Calculated properties

At the DFT-PBEsol level, A15 AuV$_{3}$ (+1.5% (111) biaxial strain) shows a density of states within about 0.2 eV of the Fermi level of 1.740 states/eV per atom, an energy relative to the unstrained cell of 4.295 meV/atom and a mean in-plane stress, positive in tension of 3.449 GPa. At the GAM level, Cu$_{3}$Au$_{5}$ [No. 123] (remark: doubtful: it relaxed to a cell whose proportions differ from the given one's by over 8%) shows a density of states within about 0.2 eV of the Fermi level of 0.294 states/eV per atom. According to DFT-r2SCAN, ZrPtAl [P-62m] (-3% uniaxial strain along [1-100], other dimensions held) (remark: doubtful: the average over energy may be far from the value at the Fermi level itself, and can even change the other way) has a density of states within about 0.2 eV of the Fermi level of 0.607 states/eV per atom. According to DFT-PBEsol, Ga$_{4}$Mn$_{3}$ [No. 71] has a density of states within about 0.2 eV of the Fermi level of 0.697 states/eV per atom, a spin polarisation near the Fermi level of -26.23 % and a largest spin moment on one atom of 2.859 μB. According to HSE12s, SmRhP [I41md] (on the lattice of LaRhP) has a density of states within about 0.2 eV of the Fermi level of 0.436 states/eV per atom, a spin polarisation near the Fermi level of 7.61 % and a largest spin moment on one atom of 5.080 μB. According to revTPSS, Ta2MoOs [Fm-3m] (+4.5% biaxial strain in the (111) plane) has a density of states within about 0.2 eV of the Fermi level of 0.247 states/eV per atom and a mean Fermi velocity of 4.572 10⁵ m/s. According to revTPSS, SnAlAgSc [No. 47] has a density of states within about 0.2 eV of the Fermi level of 0.331 states/eV per atom and a mean Fermi velocity of 7.438 10⁵ m/s. According to DFT-HSE06, Bi$_{2}$SnMg [No. 123] (at the lattice parameters of CdSnBi$_{2}$) (remark: doubtful) has a density of states within about 0.2 eV of the Fermi level of 0.429 states/eV per atom and a mean Fermi velocity of 9.968 10⁵ m/s.